DFT results

HSE06 ΔSCF on r2SCAN geometries gives substitutional Bi on the Hf site in baddeleyite-type HfO₂ (charge -1, atom: Hf with 7 O at 1.99 to 2.25 Å, 3.9 Å from the defect) (remark: such values missed their lab check, which had only other elements; the frozen core may make Hf's shifts 10 to 20% too large) a Hf 4f XPS chemical shift relative to the defect-free host of -0.32 eV.
HSE06 on r2SCAN geometries gives a Ga atom (bonded to 4 O at 1.79 to 1.87 Å) in amorphous phase of InGaZnO₄ (270 K/ps quench) (defect-free, melt-quenched sample 4) (remark: such values missed their lab check; a learned potential made the glass) a quadrupole interaction constant C_Q of the ⁷¹Ga nucleus of -18.1 MHz.
r2SCAN ΔSCF on r2SCAN+rVV10 geometries predicts that a C atom (bonded to O and Cr; one of 5 alike) of intact adsorbed Cr(CO)6 on bare Si(100) in the p(2×2) buckled-dimer reconstruction (areal coverage of 0.85 per square nanometer) (remark: its lab check passed, but had no case like this; less sure, as electrons probably drifted into a level that the hole pulls down) has an E_B(C 1s) (adsorbate-free surface E_vac = 0, calibrated to one experimental line) of 291.95 eV.
r2SCAN predicts that substitutional Rh on the Al site in α-Al₂O₃ (M_tot = 0 μ_B at q = 0, M_tot = 1 μ_B at q = -1) (remark: this method missed its lab check) has an acceptor ionization energy (-/0) of 4.66 eV and a transition level ε(-/0) measured down from the CBM of 2.50 eV.
r2SCAN+rVV10 gives a single boron atom on a perfect, unsupported monolayer of hexagonal BN (in its as-landed position) a distance from the midplane of the sheet of 1.65 Å, a q_Bader(B) of 0.33 e, a magnetic moment in the PAW sphere of B of 0.31 μB, a shortest distance between the guest B and the N atoms of the sheet of 1.60 Å, a shortest distance from the guest B to the sheet's B of 1.79 Å and a maximum displacement of the membrane atoms of 0.54 Å.
HSE06 predicts that a N interstitial in monoclinic ordered Hf₀.₅Zr₀.₅O₂ in Pc (polar orthorhombic phase, Hf and Zr in alternate (001) planes, charge 0, spin 1/2, about C1 symmetry, nucleus: O with 2 Zr at 2.10 to 2.37 Å and 2 Hf at 2.13 to 2.21 Å, 2.64 Å from the atom with the most spin) has a principal component of A(¹⁷O) with the smallest absolute value of -7.27 MHz, a ¹⁷O principal hyperfine coupling constant (middle by magnitude) of -7.36 MHz, a largest-magnitude principal value of the ¹⁷O hyperfine tensor of -16.5 MHz and a core correction A_1c to the ¹⁷O Fermi-contact hyperfine coupling of 2.15 MHz.
HSE06 (relaxed in HSE06) predicts that N_O in amorphous In-Ga-Zn-O (In:Ga:Zn = 3:1:2) (4-fold O site, pre-defect In–O distances 2.10/2.18/2.21/2.27 Å) (remark: a learned potential made the glass; not checked against measurements, and a related check on crystals missed; one site in one model) has a ΔE for filling V_O with ½N₂ (q = 0 → -1, E_F = E_CBM, negative if favorable) of 0.40 eV and a ΔE for filling V_O with ½N₂ (q = +2 → -1, E_F = E_CBM, negative if favorable) of 0.72 eV.
PBEsol ΔSCF on r2SCAN geometries gives S on O's site next to interstitial Na in alpha-quartz SiO2 in P3221 (charge -1, atom: S with 1 Si at 1.99 Å and 1 Na at 2.54 Å, part of the defect) (remark: such values missed their lab check, which had only other elements) a S 2p BE shift referenced to the sulfur-on-oxygen defect with charge 0 of -2.72 eV.